Formula  Case  Method  Remark  log10 of the desorption rate constant in s⁻¹ at 200 °C  log10 of the desorption rate constant in s⁻¹ at 300 °C  log10 of the desorption rate constant in s⁻¹ at 400 °C
cyclo[CH(CH3)CH2CH2CH2CH2] adsorbed on Ir(211)  -  detailed balance with unit sticking on rev-vdW-DF2  this method missed its lab check on binding energies  7.3  8.9  10.0
CH3Cl on Ru(0001)  -  detailed balance with unit sticking on rev-vdW-DF2  this method missed its lab check on binding energies  8.7  9.8  10.5
HN(CH3)2 adsorbed on the (110) facet of Mo5Si3 with Si as the terminating layer  -  detailed balance with unit sticking on optB88-vdW//rev-vdW-DF2  the same calculation in rev-vdW-DF2 missed its lab check on binding energies  6.1  8.0  9.3
SiHI3 on the silicon-terminated (021) surface of C49-phase TiSi2 (lattice parameters a < c < b)  -  detailed balance with unit sticking on r2SCAN+rVV10//rev-vdW-DF2  the same calculation in rev-vdW-DF2 missed its lab check on binding energies  11.8  12.6  13.2
Si2H6/RhSi(011) (MnP-type, Si-terminated, axes b < a < c)  -  detailed balance with unit sticking on r2SCAN+rVV10//rev-vdW-DF2  the same calculation in rev-vdW-DF2 missed its lab check on binding energies; some starts fell apart, so it may be short-lived  6.1  8.1  9.4
cyclo[CH2CH2CH2CH2CH2CH2] adsorbed on Rh(211)  -  detailed balance with unit sticking on rev-vdW-DF2  this method missed its lab check on binding energies  7.0  8.5  9.4
CH2CCH2 on Mo/N-terminated β-Mo2N(001)  -  detailed balance with unit sticking on rev-vdW-DF2  this method missed its lab check on binding energies  -13.6  -8.1  -4.2
Al(CH3CH(CH2)CH3)2Cp adsorbed on Al-terminated Al3Ta(110)  -  detailed balance with unit sticking on optB88-vdW//rev-vdW-DF2  the same calculation in rev-vdW-DF2 missed its lab check on binding energies; some starts fell apart, so it may be short-lived  7.9  9.9  11.3
cyclic adsorbate cyclo[C(CH3)CH2CH2CHCHCH] on a Mo(110) slab  -  detailed balance with unit sticking on r2SCAN+rVV10//rev-vdW-DF2  the same calculation in rev-vdW-DF2 missed its lab check on binding energies  -13.0  -7.5  -3.6
CO2 adsorbed on Ni/Si-terminated NiSi(010) (axes b < a < c)  -  detailed balance with unit sticking on optB88-vdW//rev-vdW-DF2  the same calculation in rev-vdW-DF2 missed its lab check on binding energies  5.0  6.9  8.2
adsorbed SiBr3I on silicon-terminated MoSi2(10-11) (hexagonal polymorph)  -  detailed balance with unit sticking on rev-vdW-DF2  this method missed its lab check on binding energies  11.5  12.4  13.0
Al(acac)I2 adsorbed on Al/Ni-terminated NiAl(110)  acac: acetylacetonate  detailed balance with unit sticking on optB88-vdW//rev-vdW-DF2  the same calculation in rev-vdW-DF2 missed its lab check on binding energies  9.2  11.2  12.6
AlCpI2 adsorbed on Al-terminated θ-CuAl2(001)  -  detailed balance with unit sticking on rev-vdW-DF2  this method missed its lab check on binding energies; an adsorbate has partly split  -5.0  -1.3  1.4
Al(C2H5)2F adsorbed on the (110) facet of Al3Ti with Al as the terminating layer  -  detailed balance with unit sticking on optB88-vdW//rev-vdW-DF2  the same calculation in rev-vdW-DF2 missed its lab check on binding energies; some starts fell apart, so it may be short-lived  3.4  5.9  7.6
Al/Co-terminated CoAl(110) with adsorbed NH3  -  detailed balance with unit sticking on optB88-vdW//rev-vdW-DF2  the same calculation in rev-vdW-DF2 missed its lab check on binding energies  6.8  8.3  9.3
CH3NCH2 adsorbed on Al/Sc-terminated Al3Sc(111)  -  detailed balance with unit sticking on r2SCAN+rVV10//rev-vdW-DF2  the same calculation in rev-vdW-DF2 missed its lab check on binding energies  -5.3  -1.3  1.4
SiCl2I2 adsorbed on Si-terminated ZrSi2(021) (axes c < a < b)  -  detailed balance with unit sticking on optB88-vdW//rev-vdW-DF2  the same calculation in rev-vdW-DF2 missed its lab check on binding energies  8.5  9.8  10.7
SiH2F2 on the silicon-terminated PtSi(011) surface, Miller index referred to axes b < a < c  -  detailed balance with unit sticking on r2SCAN+rVV10//rev-vdW-DF2  the same calculation in rev-vdW-DF2 missed its lab check on binding energies  12.6  12.9  13.1
WOF4 on W(110)  -  detailed balance with unit sticking on optB88-vdW//rev-vdW-DF2  the same calculation in rev-vdW-DF2 missed its lab check on binding energies  -12.8  -7.6  -3.9
cyclo[C(CH2CH3)(SiI3)CHCHCHCH] adsorbed on Ni-terminated δ-Ni2Si(100) (axes b < a < c)  -  detailed balance with unit sticking on r2SCAN+rVV10//rev-vdW-DF2  the same calculation in rev-vdW-DF2 missed its lab check on binding energies  -4.2  0.0  2.9
SiF3I adsorbed on CsCl-type RuSi(110) with Ru/Si termination  -  detailed balance with unit sticking on r2SCAN+rVV10//rev-vdW-DF2  the same calculation in rev-vdW-DF2 missed its lab check on binding energies  10.3  11.3  11.9
AlCp adsorbed on Al/Rh-terminated RhAl(110)  -  detailed balance with unit sticking on rev-vdW-DF2  this method missed its lab check on binding energies  -15.8  -10.2  -6.4
Si2Cl6 adsorbed on Co/Si-terminated CoSi2(110)  -  detailed balance with unit sticking on rev-vdW-DF2  this method missed its lab check on binding energies  11.5  12.4  12.9
Al/Ir-terminated IrAl(110) with adsorbed SiO  -  detailed balance with unit sticking on r2SCAN+rVV10//rev-vdW-DF2  the same calculation in rev-vdW-DF2 missed its lab check on binding energies; a pose that displaces a surface atom is lower  -18.2  -12.3  -8.1
Al(CH3CH(CH3)O)(CH3)2 on the Al-terminated γ-TiAl(110) surface  -  detailed balance with unit sticking on optB88-vdW//rev-vdW-DF2  the same calculation in rev-vdW-DF2 missed its lab check on binding energies  -0.5  3.0  5.4
atomic I adsorbed on Si-terminated NbSi2(10-12)  -  detailed balance with unit sticking on rev-vdW-DF2  this method missed its lab check on binding energies  -15.5  -10.3  -6.7
Ir(EtCp)(cod) adsorbed on Si-terminated IrSi(011) (axes b < a < c)  cod: 1,5-cyclooctadiene  detailed balance with unit sticking on optB88-vdW//rev-vdW-DF2  the same calculation in rev-vdW-DF2 missed its lab check on binding energies  3.4  6.0  7.8
SiI4 adsorbed on the (111) facet of NiSi2 with Si as the terminating layer  -  detailed balance with unit sticking on optB88-vdW//rev-vdW-DF2  the same calculation in rev-vdW-DF2 missed its lab check on binding energies; an adsorbate has partly split  5.0  6.8  8.1
AlCl adsorbed on the (100) facet of RuAl with Al as the terminating layer  -  detailed balance with unit sticking on optB88-vdW//rev-vdW-DF2  the same calculation in rev-vdW-DF2 missed its lab check on binding energies  1.0  3.5  5.3
SiH3I adsorbed on the (10-12) facet of TaSi2 with Si as the terminating layer  -  detailed balance with unit sticking on rev-vdW-DF2  this method missed its lab check on binding energies  11.5  12.1  12.5